Calculated properties

Formula; Symmetry; Case; measured; Method; Remark; Result
Cs2AgBiF6; #225; -; -; DFT (LDA); -; hole mass (harmonic mean over directions) 0.725 m_e
CdZn2O3; #8; -; -; DFT-PBEsol; -; "lattice constant a 17.35 Å; lattice constant b 3.314 Å; lattice constant c 5.833 Å; density 6.099 g/cm³; mean distance to the nearest neighbour 2.001 Å; β of the conventional cell 109.1 °"
ZrNbCN; #160; +2% axial strain in the [11-20] direction; -; DFT-PBEsol; -; mean transverse strain -0.506 %
Mn4Co8Ga3Si; #166; -; -; DFT-PBE; -; volume 11.5 Å³ per atom
MnFeCr4S8; #216; -; -; HSE03; not the ground state; largest spin moment on one atom 4.357 μB
B1 FeO; -; +1.5% axial strain in the [111] direction; -; DFT-r2SCAN; -; net moment 2.00 μB per atom
MnFeTi2O6; #146; -; -; DFT-PBEsol; -; volume 10.1 Å³ per atom
PdCu7In4; #164; +1% axial strain in the [11-20] direction; -; WC; -; density of states within about 0.4 eV of the Fermi level 0.230 states/eV per atom
NbWO5; #107; lattice parameters set to ZrWO5 values; -; DFT-PBEsol; -; "mean distance to the nearest neighbour 1.909 Å; mean distance from the Nb site to its 5 nearest neighbours 1.972 Å"
GaP; #186; lattice parameters set to InP values; unstrained GaP (F-43m): shear modulus = 56.5 GPa, Young's modulus = 140 GPa; DFT-PBE; doubtful; "shear modulus (Hill average) 32.08 GPa; Young's modulus (Hill average) 61.37 GPa; elastic constant C11 63.58 GPa; elastic constant C12 -1.33 GPa; elastic constant C13 -5.65 GPa; elastic constant C33 67.45 GPa"
ordered Sc0.75Al0.25N; #215; under uniaxial strain of +1.5% in the [110] direction, other dimensions fixed; -; SevenNet-0+D3(BJ) (machine-learned potential); without LO-TO splitting; top optical phonon 675 cm⁻¹
ScCdInO4; #74; -; -; MACE-MPA-0 (machine-learned potential); -; energy of formation -2.27 eV per atom
Li2BiAsF12; #2; +1% axial strain in the [001] direction; -; DFT-PBE; -; computed band gap 2.76 eV
HfSnSSe3; -; two-dimensional (2D) nanosheet, lattice parameters set to HfTiSSe3 values; -; DFT (LDA); doubtful; work function 5.78 eV
Al6PAs3Sb2; #156; at 6 GPa; -; DFT-PBE; doubtful; mean electron mass 0.36 electron masses
calcite LuBO3; R-3c; -; -; DFT-PBEsol; without LO-TO splitting; top optical phonon 1230 cm⁻¹